First-principles data

HSE06-D3(BJ)//r2SCAN+rVV10 run on ZrO2(001) (monoclinic, clean surface), etch step HCl(g) → Cl (on 2 Zr) + H (on 1 O), with the surface's O-Zr formed (HCl splitting its H-Cl bond, starting over Zr and O), lateral cell size: 1.07 nm² (remark: not checked against measurements; other bonds change too; the surface is metastable, as it has a lower form) finished: E_product,min − E_reactants for the same dissociation, product bonding not necessarily as written = -2.87 eV